Relaxed structures from a DFT study of CH3NC(CH3)NCH2 adsorbed on Ru(10-15) precovered with 17.7 Si per nm²

They can include metastable forms and reference structures, such as a clean host or a free molecule. Learned potentials proposed many of the starting structures, and made any amorphous part.

A slab (C4H8N2Ru80Si24), relaxed in rev-vdW-DF2 with the first 40 atoms held:
118
Lattice="12.5651 0 0 -1.1695 10.7792 0 0 0 27.5" pbc="T T F"
Ru 6.883 0.747 6
Ru 6.591 3.442 6
Ru 6.299 6.136 6
Ru 6.006 8.831 6
Ru 0.308 0.034 6.134
Ru 0.016 2.728 6.134
Ru -0.276 5.423 6.134
Ru -0.569 8.118 6.134
Ru 4.544 1.856 6.803
Ru 4.252 4.551 6.803
Ru 3.96 7.246 6.803
Ru 3.667 9.941 6.803
Ru 10.535 1.143 6.937
Ru 10.242 3.838 6.937
Ru 9.95 6.533 6.937
Ru 9.657 9.227 6.937
Ru 2.498 0.271 7.607
Ru 2.205 2.966 7.607
Ru 1.913 5.661 7.607
Ru 1.621 8.355 7.607
Ru 8.196 2.252 7.741
Ru 7.903 4.947 7.741
Ru 7.611 7.642 7.741
Ru 7.318 10.337 7.741
Ru 0.159 1.381 8.41
Ru -0.134 4.075 8.41
Ru -0.426 6.77 8.41
Ru -0.718 9.465 8.41
Ru 6.149 0.667 8.544
Ru 5.857 3.362 8.544
Ru 5.564 6.057 8.544
Ru 5.272 8.752 8.544
Ru 10.385 2.49 9.214
Ru 10.092 5.185 9.214
Ru 9.8 7.88 9.214
Ru 9.508 10.574 9.214
Ru 3.81 1.777 9.348
Ru 3.518 4.471 9.348
Ru 3.225 7.166 9.348
Ru 2.933 9.861 9.348
Ru 8.287 0.893 9.973
Ru 8.01 3.597 9.986
Ru 7.697 6.295 9.999
Ru 7.424 8.988 9.996
Ru 1.773 0.171 10.125
Ru 1.479 2.898 10.136
Ru 1.161 5.579 10.153
Ru 0.879 8.269 10.166
Ru 5.974 2.011 10.845
Ru 5.729 4.706 10.828
Ru 5.431 7.4 10.835
Ru 11.968 1.304 10.943
Ru 5.112 10.079 10.853
Ru 11.664 4.013 10.992
Ru 11.366 6.708 10.991
Ru 11.084 9.379 11
Ru 3.339 5.81 11.53
Ru 3.067 8.518 11.546
Ru 3.95 0.421 11.589
Ru 9.598 2.369 11.636
Ru 3.665 3.109 11.559
Ru 9.324 5.101 11.63
Ru 9.037 7.814 11.635
Ru 8.722 10.527 11.671
Ru 1.609 1.54 12.36
Ru 1.291 4.231 12.437
Ru 0.975 6.927 12.501
Ru 0.708 9.636 12.464
Ru 7.552 0.816 12.578
Ru 7.341 3.493 12.696
Ru 6.786 8.89 12.785
Ru 7.082 6.203 12.888
Ru 12.195 0.035 13.325
Ru 11.81 2.655 13.283
Ru 4.939 4.602 13.421
Ru 11.536 5.311 13.414
Ru 4.584 7.282 13.387
Ru 5.128 1.909 13.623
Si 9.67 3.721 13.583
Si 9.414 6.481 13.578
Ru 11.196 8.07 13.565
Si 9.093 9.253 13.603
Ru 4.318 9.987 13.565
Si 9.972 1.108 13.754
Si 2.988 3.03 13.911
Si 2.816 5.653 13.895
Si 2.484 8.436 13.898
Si 3.346 0.309 13.963
Si 1.031 1.93 14.748
Si 7.329 2.084 14.697
Si 6.473 10.303 14.701
Si 7.627 4.657 14.829
Si 7.412 7.733 14.896
Si 0.522 7.879 15.034
Si 0.123 10.288 15.021
Si 0.843 5.579 15.067
Si 5.668 6.087 15.119
Si 5.46 3.454 15.436
Si 5.015 8.518 15.359
Si 11.955 3.772 15.473
Si 10.254 10.001 15.628
Si 9.942 5.112 15.669
Si 9.746 7.593 15.787
Si 9.066 0.92 15.988
N 4.817 5.791 16.721
N 4.205 8.027 16.933
C 4.724 4.343 17.024
H 3.672 4.029 17.135
H 3.6 10.022 17.095
C 4.152 6.752 17.373
C 3.463 9.079 17.643
H 2.384 8.86 17.663
H 5.288 4.089 17.936
H 2.25 6.521 18.31
C 3.317 6.426 18.572
H 3.837 9.215 18.669
H 3.499 5.407 18.924
H 3.518 7.129 19.392

A slab (C4H8N2Ru80Si24), relaxed in rev-vdW-DF2 with the first 40 atoms held:
118
Lattice="12.5651 0 0 -1.1695 10.7792 0 0 0 27.5" pbc="T T F"
Ru 6.883 0.747 6
Ru 6.591 3.442 6
Ru 6.299 6.136 6
Ru 6.006 8.831 6
Ru 0.308 0.034 6.134
Ru 0.016 2.728 6.134
Ru -0.276 5.423 6.134
Ru -0.569 8.118 6.134
Ru 4.544 1.856 6.803
Ru 4.252 4.551 6.803
Ru 3.96 7.246 6.803
Ru 3.667 9.941 6.803
Ru 10.535 1.143 6.937
Ru 10.242 3.838 6.937
Ru 9.95 6.533 6.937
Ru 9.657 9.227 6.937
Ru 2.498 0.271 7.607
Ru 2.205 2.966 7.607
Ru 1.913 5.661 7.607
Ru 1.621 8.355 7.607
Ru 8.196 2.252 7.741
Ru 7.903 4.947 7.741
Ru 7.611 7.642 7.741
Ru 7.318 10.337 7.741
Ru 0.159 1.381 8.41
Ru -0.134 4.075 8.41
Ru -0.426 6.77 8.41
Ru -0.718 9.465 8.41
Ru 6.149 0.667 8.544
Ru 5.857 3.362 8.544
Ru 5.564 6.057 8.544
Ru 5.272 8.752 8.544
Ru 10.385 2.49 9.214
Ru 10.092 5.185 9.214
Ru 9.8 7.88 9.214
Ru 9.508 10.574 9.214
Ru 3.81 1.777 9.348
Ru 3.518 4.471 9.348
Ru 3.225 7.166 9.348
Ru 2.933 9.861 9.348
Ru 8.288 0.892 9.972
Ru 8.009 3.596 9.984
Ru 7.698 6.294 10
Ru 7.424 8.992 9.996
Ru 1.773 0.171 10.127
Ru 1.479 2.896 10.137
Ru 1.163 5.579 10.149
Ru 0.881 8.271 10.166
Ru 5.975 2.011 10.846
Ru 5.729 4.705 10.829
Ru 5.429 7.4 10.836
Ru 11.969 1.298 10.948
Ru 5.112 10.081 10.854
Ru 11.664 4.014 10.988
Ru 11.37 6.705 10.997
Ru 11.085 9.385 11.005
Ru 3.342 5.809 11.53
Ru 3.069 8.518 11.548
Ru 3.95 0.422 11.589
Ru 9.597 2.373 11.635
Ru 3.666 3.108 11.56
Ru 9.321 5.096 11.63
Ru 9.031 7.813 11.63
Ru 8.721 10.529 11.671
Ru 1.608 1.539 12.365
Ru 1.291 4.229 12.429
Ru 0.984 6.917 12.491
Ru 0.708 9.64 12.467
Ru 7.554 0.819 12.586
Ru 7.343 3.498 12.697
Ru 6.787 8.89 12.779
Ru 7.077 6.204 12.879
Ru 11.81 2.661 13.278
Ru 12.197 0.031 13.372
Ru 4.938 4.605 13.425
Ru 11.536 5.315 13.408
Ru 4.581 7.282 13.392
Ru 11.203 8.051 13.444
Ru 5.121 1.911 13.631
Si 9.672 3.723 13.592
Si 9.403 6.473 13.575
Si 9.106 9.255 13.602
Ru 4.319 9.99 13.565
Si 9.97 1.113 13.741
Si 2.985 3.036 13.91
Si 2.807 5.649 13.897
Si 2.483 8.437 13.899
Si 3.347 0.31 13.97
Si 7.329 2.086 14.696
Si 6.475 10.291 14.703
Si 1.024 1.954 14.754
Si 7.634 4.662 14.832
Si 7.409 7.736 14.883
Si 0.485 7.93 15
Si 0.83 5.629 15.074
Si 5.67 6.088 15.123
Si 0.135 10.328 15.059
Si 5.463 3.454 15.439
Si 5.003 8.519 15.361
Si 11.954 3.8 15.469
Si 9.944 5.154 15.678
Si 9.76 7.668 15.739
Si 10.16 10.116 15.66
Si 9.083 0.901 15.978
N 4.822 5.79 16.725
N 4.201 8.025 16.938
C 4.73 4.343 17.029
H 3.679 4.028 17.142
H 3.588 10.018 17.098
C 4.155 6.75 17.379
C 3.459 9.076 17.65
H 2.381 8.854 17.68
H 5.295 4.089 17.94
H 2.254 6.494 18.314
C 3.323 6.421 18.578
H 3.84 9.218 18.673
H 3.521 5.407 18.938
H 3.51 7.131 19.394

A slab (C4H8N2Ru80Si24), relaxed in rev-vdW-DF2 with the first 40 atoms held:
118
Lattice="12.5651 0 0 -1.1695 10.7792 0 0 0 27.5" pbc="T T F"
Ru 6.883 0.747 6
Ru 6.591 3.442 6
Ru 6.299 6.136 6
Ru 6.006 8.831 6
Ru 0.308 0.034 6.134
Ru 0.016 2.728 6.134
Ru -0.276 5.423 6.134
Ru -0.569 8.118 6.134
Ru 4.544 1.856 6.803
Ru 4.252 4.551 6.803
Ru 3.96 7.246 6.803
Ru 3.667 9.941 6.803
Ru 10.535 1.143 6.937
Ru 10.242 3.838 6.937
Ru 9.95 6.533 6.937
Ru 9.657 9.227 6.937
Ru 2.498 0.271 7.607
Ru 2.205 2.966 7.607
Ru 1.913 5.661 7.607
Ru 1.621 8.355 7.607
Ru 8.196 2.252 7.741
Ru 7.903 4.947 7.741
Ru 7.611 7.642 7.741
Ru 7.318 10.337 7.741
Ru 0.159 1.381 8.41
Ru -0.134 4.075 8.41
Ru -0.426 6.77 8.41
Ru -0.718 9.465 8.41
Ru 6.149 0.667 8.544
Ru 5.857 3.362 8.544
Ru 5.564 6.057 8.544
Ru 5.272 8.752 8.544
Ru 10.385 2.49 9.214
Ru 10.092 5.185 9.214
Ru 9.8 7.88 9.214
Ru 9.508 10.574 9.214
Ru 3.81 1.777 9.348
Ru 3.518 4.471 9.348
Ru 3.225 7.166 9.348
Ru 2.933 9.861 9.348
Ru 8.29 0.889 9.978
Ru 7.999 3.591 9.969
Ru 7.698 6.304 9.998
Ru 7.4 8.969 9.983
Ru 0.876 8.299 10.149
Ru 1.748 0.192 10.172
Ru 1.445 2.892 10.156
Ru 1.169 5.576 10.158
Ru 5.984 2.013 10.807
Ru 5.721 4.725 10.822
Ru 5.429 7.417 10.886
Ru 5.136 10.078 10.887
Ru 11.955 1.286 10.973
Ru 11.659 3.984 10.972
Ru 11.359 6.694 10.958
Ru 11.08 9.371 10.979
Ru 3.925 0.416 11.543
Ru 3.618 3.121 11.54
Ru 3.086 8.515 11.545
Ru 9.619 2.403 11.6
Ru 9.321 5.089 11.615
Ru 3.335 5.824 11.552
Ru 9.023 7.81 11.643
Ru 8.726 10.47 11.628
Ru 0.982 6.934 12.423
Ru 1.58 1.542 12.492
Ru 1.272 4.224 12.457
Ru 0.706 9.588 12.502
Ru 7.582 0.845 12.593
Ru 7.319 3.501 12.589
Ru 7.131 6.195 12.855
Ru 6.804 8.969 13.2
Ru 5.201 1.954 13.338
Ru 4.952 4.627 13.388
Ru 11.491 5.303 13.378
Ru 10.928 10.72 13.4
Si 9.917 1.122 13.524
Ru 4.601 7.293 13.496
Si 9.728 3.661 13.567
Si 9.45 6.516 13.556
Si 9.147 9.15 13.614
Ru 4.374 10.087 13.607
Ru 11.874 2.606 13.788
Ru 11.3 8.029 13.779
Si 3.44 0.381 13.892
Si 3.077 3.166 13.905
Si 2.735 5.752 13.908
Si 2.564 8.506 13.895
Si 7.874 4.688 14.723
Si 0.587 6.34 14.814
Si 8.263 0.035 14.898
Si 1.376 0.442 14.859
Si 6.104 3.311 15.042
Si 7.411 7.461 14.994
Si 0.637 8.719 15.187
Si 6.109 0.898 15.339
Si 1.298 2.706 15.343
Si 5.549 5.963 15.296
Si 5.293 8.712 15.387
Si 11.015 1.046 15.648
Si -0.433 4.278 15.564
Si 10.015 5.267 15.723
Si 11.019 9.622 15.761
Si 9.656 7.619 15.902
N 5.263 3.549 16.634
N 5.152 1.232 16.91
C 4.989 4.975 16.925
H 3.906 5.152 17.047
H 3.808 9.948 17.22
C 4.841 2.487 17.327
H 3.511 0.086 17.643
C 4.613 0.099 17.675
H 5.523 5.313 17.827
H 3.005 2.22 18.395
C 3.999 2.668 18.552
H 4.951 0.116 18.723
H 3.868 3.729 18.786
H 4.452 2.167 19.419

A slab (C4H8N2Ru80Si24), relaxed in rev-vdW-DF2 with the first 40 atoms held:
118
Lattice="12.5651 0 0 -1.1695 10.7792 0 0 0 27.5" pbc="T T F"
Ru 6.883 0.747 6
Ru 6.591 3.442 6
Ru 6.299 6.136 6
Ru 6.006 8.831 6
Ru 0.308 0.034 6.134
Ru 0.016 2.728 6.134
Ru -0.276 5.423 6.134
Ru -0.569 8.118 6.134
Ru 4.544 1.856 6.803
Ru 4.252 4.551 6.803
Ru 3.96 7.246 6.803
Ru 3.667 9.941 6.803
Ru 10.535 1.143 6.937
Ru 10.242 3.838 6.937
Ru 9.95 6.533 6.937
Ru 9.657 9.227 6.937
Ru 2.498 0.271 7.607
Ru 2.205 2.966 7.607
Ru 1.913 5.661 7.607
Ru 1.621 8.355 7.607
Ru 8.196 2.252 7.741
Ru 7.903 4.947 7.741
Ru 7.611 7.642 7.741
Ru 7.318 10.337 7.741
Ru 0.159 1.381 8.41
Ru -0.134 4.075 8.41
Ru -0.426 6.77 8.41
Ru -0.718 9.465 8.41
Ru 6.149 0.667 8.544
Ru 5.857 3.362 8.544
Ru 5.564 6.057 8.544
Ru 5.272 8.752 8.544
Ru 10.385 2.49 9.214
Ru 10.092 5.185 9.214
Ru 9.8 7.88 9.214
Ru 9.508 10.574 9.214
Ru 3.81 1.777 9.348
Ru 3.518 4.471 9.348
Ru 3.225 7.166 9.348
Ru 2.933 9.861 9.348
Ru 8.29 0.889 9.978
Ru 7.998 3.592 9.969
Ru 7.698 6.304 9.999
Ru 7.401 8.968 9.983
Ru 0.876 8.299 10.149
Ru 1.748 0.192 10.172
Ru 1.444 2.892 10.155
Ru 1.169 5.576 10.158
Ru 5.984 2.013 10.807
Ru 5.721 4.725 10.821
Ru 5.429 7.417 10.886
Ru 5.136 10.078 10.887
Ru 11.955 1.286 10.973
Ru 11.659 3.984 10.972
Ru 11.359 6.694 10.958
Ru 11.08 9.371 10.98
Ru 3.925 0.416 11.544
Ru 3.618 3.121 11.54
Ru 3.086 8.515 11.544
Ru 9.619 2.402 11.6
Ru 9.321 5.089 11.615
Ru 3.335 5.824 11.552
Ru 9.024 7.81 11.643
Ru 8.725 10.471 11.628
Ru 0.982 6.934 12.423
Ru 1.58 1.542 12.491
Ru 1.272 4.224 12.457
Ru 0.706 9.588 12.503
Ru 7.581 0.845 12.593
Ru 7.319 3.501 12.589
Ru 7.132 6.195 12.857
Ru 6.804 8.97 13.202
Ru 5.201 1.955 13.338
Ru 4.952 4.627 13.387
Ru 11.491 5.303 13.378
Ru 10.927 10.72 13.4
Si 9.918 1.123 13.524
Ru 4.601 7.293 13.495
Si 9.73 3.661 13.566
Si 9.45 6.516 13.556
Si 9.146 9.151 13.614
Ru 4.373 10.087 13.607
Ru 11.877 2.606 13.79
Ru 11.3 8.029 13.78
Si 3.438 0.38 13.891
Si 3.075 3.166 13.906
Si 2.735 5.751 13.908
Si 2.564 8.506 13.895
Si 7.876 4.686 14.723
Si 0.587 6.342 14.815
Si 8.262 0.038 14.898
Si 1.373 0.447 14.857
Si 6.103 3.312 15.042
Si 7.411 7.462 14.995
Si 0.637 8.723 15.184
Si 6.107 0.898 15.34
Si 5.551 5.963 15.295
Si 1.3 2.71 15.351
Si 5.292 8.712 15.387
Si 11.015 1.046 15.648
Si -0.433 4.279 15.563
Si 10.016 5.269 15.724
Si 11.02 9.624 15.761
Si 9.656 7.621 15.901
N 5.26 3.549 16.633
N 5.15 1.233 16.911
C 4.987 4.975 16.924
H 3.904 5.155 17.042
C 4.835 2.488 17.325
H 3.85 9.95 17.253
H 3.511 0.054 17.594
C 4.61 0.099 17.674
H 5.52 5.312 17.827
H 3.017 2.172 18.411
C 3.99 2.669 18.548
H 4.9 0.146 18.734
H 3.815 3.729 18.752
H 4.47 2.214 19.427

A slab (Ru80Si24), relaxed in rev-vdW-DF2 with the first 40 atoms held:
104
Lattice="12.5651 0 0 -1.1695 10.7792 0 0 0 27.5" pbc="T T F"
Ru 6.883 0.747 6
Ru 6.591 3.442 6
Ru 6.299 6.136 6
Ru 6.006 8.831 6
Ru 0.308 0.034 6.134
Ru 0.016 2.728 6.134
Ru -0.276 5.423 6.134
Ru -0.569 8.118 6.134
Ru 4.544 1.856 6.803
Ru 4.252 4.551 6.803
Ru 3.96 7.246 6.803
Ru 3.667 9.941 6.803
Ru 10.535 1.143 6.937
Ru 10.242 3.838 6.937
Ru 9.95 6.533 6.937
Ru 9.657 9.227 6.937
Ru 2.498 0.271 7.607
Ru 2.205 2.966 7.607
Ru 1.913 5.661 7.607
Ru 1.621 8.355 7.607
Ru 8.196 2.252 7.741
Ru 7.903 4.947 7.741
Ru 7.611 7.642 7.741
Ru 7.318 10.337 7.741
Ru 0.159 1.381 8.41
Ru -0.134 4.075 8.41
Ru -0.426 6.77 8.41
Ru -0.718 9.465 8.41
Ru 6.149 0.667 8.544
Ru 5.857 3.362 8.544
Ru 5.564 6.057 8.544
Ru 5.272 8.752 8.544
Ru 10.385 2.49 9.214
Ru 10.092 5.185 9.214
Ru 9.8 7.88 9.214
Ru 9.508 10.574 9.214
Ru 3.81 1.777 9.348
Ru 3.518 4.471 9.348
Ru 3.225 7.166 9.348
Ru 2.933 9.861 9.348
Ru 8.28 0.888 9.956
Ru 7.981 3.607 9.957
Ru 7.694 6.293 9.986
Ru 7.398 8.967 9.98
Ru 1.443 2.897 10.14
Ru 1.17 5.578 10.148
Ru 0.874 8.291 10.143
Ru 1.745 0.189 10.152
Ru 5.99 2.015 10.83
Ru 5.721 4.726 10.881
Ru 5.448 7.41 10.869
Ru 5.153 10.088 10.892
Ru 11.948 1.294 10.952
Ru 11.648 3.99 10.964
Ru 11.358 6.685 10.962
Ru 11.068 9.369 10.993
Ru 3.907 0.411 11.547
Ru 3.079 8.513 11.533
Ru 9.564 2.42 11.577
Ru 3.603 3.13 11.554
Ru 9.314 5.082 11.633
Ru 3.349 5.816 11.554
Ru 8.718 10.473 11.612
Ru 9.009 7.791 11.652
Ru 1.597 1.536 12.413
Ru 1.286 4.215 12.437
Ru 1.006 6.93 12.412
Ru 0.715 9.588 12.475
Ru 7.61 0.86 12.695
Ru 7.301 3.494 12.671
Ru 7.137 6.157 13.116
Ru 6.844 8.981 13.127
Ru 5.17 1.947 13.313
Si 10.108 1.194 13.431
Ru 11.54 5.301 13.388
Ru 4.662 7.315 13.435
Ru 10.98 10.726 13.434
Ru 4.895 4.597 13.483
Ru 4.352 10.059 13.501
Si 9.85 3.631 13.561
Si 9.491 6.497 13.576
Si 9.21 9.15 13.575
Ru 11.345 8.028 13.76
Si 3.381 0.344 13.914
Ru 12.084 2.622 13.908
Si 2.744 5.757 13.907
Si 2.579 8.45 13.881
Si 2.948 3.144 13.976
Si 1.287 0.872 14.801
Si 8.065 4.56 14.828
Si 0.615 6.429 14.829
Si 7.502 10.756 14.915
Si 6.538 0.869 15.003
Si 7.541 7.649 15.048
Si 6.161 3.282 15.078
Si 0.675 8.828 15.131
Si 5.707 6.026 15.276
Si 5.406 8.799 15.28
Si -0.307 4.346 15.559
Si 10.978 1.019 15.672
Si 10.142 5.352 15.793
Si 11.156 9.71 15.763
Si 1.55 2.884 15.948
Si 9.802 7.712 15.909
